DFT results

r2SCAN meta-GGA run on (110)-oriented CHf4N3 surface (P4/mmm, no. 123), 6.8 Å slab (remark: doubtful) finished: work function = 2.3 eV
HSE06 hybrid DFT run on La6RuSn2 (P-62m), (10-10) surface, 14.5 Å film finished: work function = 2.4 eV
SCAN+rVV10 run on (001)-oriented GeNbSc surface (P4/nmm, no. 129), 7.4 Å slab finished: work function = 2.6 eV
HSE06 hybrid DFT run on (110)-oriented InRuZr surface (Cmcm, no. 63), 8.1 Å slab finished: work function = 3.3 eV
DFT (PBEsol) run on (100)-oriented Ba3PtSr2 surface (Immm, no. 71), 8.8 Å slab finished: work function = 2.5 eV
HSE06 hybrid DFT run on Zr4PtCu (P4/mmm), (110) surface, 9.3 Å film finished: work function = 3.7 eV
DFT (PBEsol) run on TiTe (titanium(II) telluride) (Pnma, no. 62), (001) slab, 10.0 Å slab finished: work function = 4.0 eV
HSE03 run on (110)-oriented OZnZr3 surface (Cmcm, no. 63), 9.7 Å slab finished: work function = 3.4 eV
DFT (PBEsol) run on CoPt2Cu (R3m), (11-20) surface, 6.7 Å film finished: work function = 4.9 eV
HSE06 hybrid DFT run on (110)-oriented Ag3La5 surface (P4/mmm, no. 123), 8.0 Å slab finished: work function = 2.8 eV
r2SCAN meta-GGA run on Pt5Cu4 (I4/mmm), (100) surface, 4.0 Å film finished: work function = 4.9 eV
r2SCAN meta-GGA run on La2Ni3Si2, (001) film, about 12 Å thick (on the ordered crystal's own axes), with Cu for the outermost Ni finished: work function = 3.7 eV
HSEsol run on WNiSi, (001) film, about 10 Å thick (on the ordered crystal's own axes), with Co for the outermost W (remark: doubtful) finished: work function = 4.8 eV
r2SCAN meta-GGA run on Y6GaSb2 (P-62m), (10-10) surface, 21.2 Å film finished: work function = 3.2 eV
r2SCAN meta-GGA run on (110)-oriented Al5Co2Ni2Rh surface (P4/mmm, no. 123), 4.0 Å slab finished: work function = 4.7 eV
HSE06 hybrid DFT run on (11-20)-oriented AgCu6 surface (R-3, no. 148), 10.2 Å slab finished: work function = 4.3 eV
HSE06 hybrid DFT run on GeScTb, (001)-oriented film, ~8 Å thick, outermost Tb replaced by Lu finished: work function = 2.5 eV
r2SCAN meta-GGA run on BaPd2Au (R-3m), (11-20) surface, 11.6 Å film finished: work function = 3.6 eV
DFT (PBEsol) run on (11-20)-oriented GaNZr2 surface (R3m, no. 160), 8.1 Å slab finished: work function = 3.1 eV
r2SCAN meta-GGA run on La2Pt6Zn, (0001)-oriented film, thickness t ≈ 12 Å (ordered-cell indices), Ir substitution at the outermost Pt sites finished: work function = 5.4 eV
r2SCAN meta-GGA run on (100)-oriented C6Mo2Ti3W surface (C2/m, no. 12), 9.2 Å slab finished: work function = 3.9 eV
DFT (PBEsol) run on SnAs (tin monoarsenide), (100)-oriented film, ~8 Å thick, outermost Sn replaced by In finished: work function = 4.5 eV
r2SCAN+D3(BJ)+SOC run on (010)-oriented RuSiTi surface (Pnma, no. 62), 5.9 Å slab finished: work function = 4.6 eV
DFT (PBEsol) run on (110)-oriented CoFe surface (Pm-3m, no. 221), 9.9 Å slab finished: work function = 5.0 eV
DFT (PBEsol) run on (100)-oriented InIr2Nb2 surface (P4/mbm, no. 127), 3.8 Å slab finished: work function = 4.5 eV
r2SCAN meta-GGA run on (11-20)-oriented C3MoNTi3 surface (R3m, no. 160), 6.0 Å slab finished: work function = 3.8 eV
vdW-DF-C09 run on CaGa4 (C2/m), (010) surface, 12.1 Å film finished: work function = 3.8 eV
HISS run on (100)-oriented Al3Cu7 surface (C2/m, no. 12), 12.8 Å slab finished: work function = 4.2 eV
HSEsol run on (11-20)-oriented Au2Ga2LaZn surface (P-3m1, no. 164), 8.8 Å slab finished: work function = 4.0 eV
DFT (PBEsol) run on (101)-oriented F8Fe2Mn surface (I-42m, no. 121), 8.7 Å slab (remark: not the ground state) finished: work function = 6.8 eV
HSE12 run on (10-10)-oriented Ga4Ge2Sc3 surface (P-62m, no. 189), 11.9 Å slab finished: work function = 3.5 eV
HSE06 hybrid DFT run on HfSe3 (hafnium triselenide), I_Se defect (3-fold site) in a sheet, 1 in every 48 substituted finished: work function = 5.6 eV